First-principles data

## Nb₂Se₃Te [P3m1], point defect Te_{Se}× (site 2 of 3), under +1% of biaxial strain in the (0001) plane, 24-atom cell
optB88-vdW results
density of states within about 0.4 eV of the Fermi energy: 0.682 states/eV per atom

## Sn₆Ge₃Si₅ [P1], point defect Sn_{Si}× (next to 2 Si and 2 Sn), 28-atom cell
DFT-PBE results
density of states within about 0.4 eV of the Fermi energy: 0.114 states/eV per atom

## Mo₂W₃Ta₂ [Fmm2], point defect Nb_{W} (next to 4 Mo and 4 W), 8.33% Nb
DFT-PBEsol results
density of states within about 0.4 eV of the Fermi energy: 0.536 states/eV per atom

## Fe [I4/mmm], point defect Feᵢ×, under -1% of biaxial strain in the (001) plane, 32-atom cell
DFT-PBE results
remark: doubtful
density of states within about 0.4 eV of the Fermi energy: 1.282 states/eV per atom
spin polarization around the Fermi energy: -1.77 %
net magnetic moment of the simulation cell (spin only): 2.201 μB
maximum site-projected spin moment: 1.904 μB

## WNbSe₄ [P6̄m2], point defect Seᵢ×, 54-atom cell
PBE+D3(BJ) results
density of states within about 0.4 eV of the Fermi energy: 0.303 states/eV per atom

## Ti₂ZrHfN₄ [I4/mmm], point defect Pb_{Hf}, 1 in 4
DFT-PBEsol results
density of states within about 0.4 eV of the Fermi energy: 0.390 states/eV per atom

## Al₃Cu₂Ni [P2/m], point defect V_{Al}× (next to 6 Cu and 2 Ni), 24-atom cell
DFT-PBE results
density of states within about 0.4 eV of the Fermi energy: 0.267 states/eV per atom

## Pd₄S [P4̄2₁c]
r2SCAN+rVV10 results
density of states within about 0.4 eV of the Fermi energy: 0.526 states/eV per atom

## TaSnSe4 [P-3m1], neutral Cu interstitial, 24-atom cell
PBE+D3(BJ) results
density of states within about 0.4 eV of the Fermi energy: 0.376 states/eV per atom
net magnetic moment of the simulation cell (spin only): 0.002 μB
maximum site-projected spin moment: 0.000 μB

## Al₆MoTi [C2/m], point defect V_{Al}× (next to 8 Al, 1 Mo and 3 Ti), 24-atom cell
DFT-r2SCAN results
density of states within about 0.4 eV of the Fermi energy: 0.373 states/eV per atom

## Si₂CGe [R3m], point defect B_{C}, 1 in 7
DFT-PBE results
density of states within about 0.4 eV of the Fermi energy: 0.179 states/eV per atom

## LiAgTi₂ [P4mm]
LDA (VWN) results
density of states within about 0.4 eV of the Fermi energy: 0.625 states/eV per atom